Calculated properties

Crystal; Space group; Case; Theory; Remark; Result
2,2,6,6-tetramethyl-3,5-heptanedione (enol) adsorbed on Si(100)-(2×1), with one H on each dimer atom; -; coverage 0.42 per nm², reacted: C11H21O2 (with H from the surface, on Si); ωB97M-V//r2SCAN+rVV10; "not checked against measurements; other products may be lower"; reactive adsorption energy from the gas (negative if exothermic) -1.61 eV
O⁻ formation from gaseous CrO2(NH2)2 by electron-induced ion-pair dissociation, leaving CrO(NH2)2⁺; -; -; PBE0-D3(BJ)//ωB97X-D3(BJ); "not checked against measurements; the double hybrid and the other functionals disagree; a structure keeps a stray imaginary mode"; thermodynamic threshold (T = 0 K) 11.12 eV
pristine TiN(100); -; "(2,4-dimethylpentadienyl)(ethylcyclopentadienyl)ruthenium adsorbed on a full inhibitor layer of butanethiol (bound by BuSH → C4H9S* + ½ H2; 5.6 per nm²), less one molecule per cell,, 1.78 nm² surface unit cell"; rev-vdW-DF2//r2SCAN+rVV10; "not checked against measurements; its electronic state is in doubt; the reference layer relaxed to a lower form"; adsorption energy of the intact molecule, negative when bound -0.52 eV
MgO with the sodium chloride structure; -; (111) epitaxial film at a biaxial misfit strain of +2%, R-3m phase; r2SCAN+rVV10; not checked against measurements; "strain energy relative to the unstrained cell 18.9 meV per formula unit; mean in-plane stress σ∥ (tension positive) 7.9 GPa"
amorphous InGaZnO4; -; "O atom (bonded to 2 In and 2 Ga; 2.94 Å from the defect) at an O vacancy holding two H (charge 0; as two H on metals; the missing O was bonded to 3 In and 1 Zn; nearest metals In at 2.1 Å, In at 2.3 Å, Zn at 2.3 Å, In at 2.4 Å and Zn at 2.9 Å)"; HSE06 on r2SCAN geometries; "such values missed their lab check; a learned potential made the glass; includes a lasting rearrangement of the glass"; ¹⁷O quadrupolar coupling constant C_Q 2.19 MHz
PtAl2; Fm-3m; aluminum-site chlorine; LAK + defect scattering theory; "not checked against measurements; spin-orbit coupling would change it"; specific residual resistivity (dilute limit) 11.2 μΩ cm per at.%
gas-phase dissociation SeEtCl → SeEt + Cl; -; -; CCSD(T)//ωB97X-D3(BJ); not checked against measurements; bond dissociation energy at 0 K 2.65 eV
amorphous SiO2 with 4.1×10¹⁴ OH/cm²; -; "reaction [C4H7O2]* + Ru(tmm)(CO)3 → [C4H7O2]Ru(tmm)(CO)2* + CO (Ru(tmm)(CO)3 = tricarbonyl(trimethylenemethane)ruthenium) at a full inhibitor layer of butanoic acid (bound by nPrCOOH + OH* → C4H7O2* + H2O; 3.4 per nm²), less one molecule per cell,, 1.45 nm² periodic slab, gas held at 10 Pa"; transition-state theory on optB88-vdW//r2SCAN+rVV10; "not checked against measurements; an unconfirmed saddle; one patch of a glass that a learned potential made; the separated products may be too high; the slab has a lower form; with estimated vibrations"; "log10 of the site-normalized net reaction rate in s⁻¹ at 150 °C, with competing channels neglected -12.3; log10 of the site-normalized net reaction rate in s⁻¹ at 250 °C, with competing channels neglected -10.2; log10 of the site-normalized net reaction rate in s⁻¹ at 350 °C, with competing channels neglected -8.8"
Ti(C2H4)Br3* → TiBr3* + C2H4* reaction on aluminum-terminated γ-TiAl(110); -; -; r2SCAN+rVV10//rev-vdW-DF2; "this method puts whole depositions too far uphill; the energy of spin polarization is rev-vdW-DF2's; the slab's lower magnetic state isn't used"; reaction energy E_rxn, non-interacting separate adsorbates 0.46 eV
Ru(0001) surface with a monolayer of hydrogen adsorbed at fcc hollow sites; -; "Cl atom (in ClF; bonded to F, and to Ru of the surface) of reacted ClF3 (split into ClF2 (on Ru) and F (on Ru)), adsorbate coverage of 0.99 per nm²"; PBEsol ΔSCF on r2SCAN+rVV10 geometries; "its lab check passed, but had no case like this; other products may be lower"; Cl 2p3/2 core-electron binding energy (CEBE) from EF on a scale anchored to one measured line 199.29 eV
gaseous SF4; -; name: sulfur tetrafluoride; ωB97M-V//ωB97X-D3(BJ); -; cation relaxation energy (E_relaxed − E_neutral geometry) -1.03 eV
rock salt GaN; -; stress-free; HSE06 on r2SCAN+rVV10 geometries; the same calculation in r2SCAN+rVV10 missed its lab check; energy relative to the wurtzite phase 955.1 meV per formula unit